Simulation summary

revTPSS predicts that a free-standing 2D crystal of BiSbSe3 (remark: doubtful) has an ionization energy of 5.72 eV.